Calculated properties

ωB97X-D3(BJ) run on gaseous Al(CH3CH(CH3)O)(NH2)2 finished: dipole moment = 1.15 D
ωB97M-V without VV10//ωB97X-D3(BJ) run on gaseous Hf(allyl)(NMe2)3, name: (allyl)tris(dimethylamido)hafnium finished: dipole moment = 0.24 D
ωB97X-D3(BJ) run on gaseous Hf(CH3C(O)O)Cl3 finished: dipole moment = 4.79 D
ωB97X-D3(BJ) run on gaseous Zr(N(CH3)2)3(NH2) finished: dipole moment = 0.41 D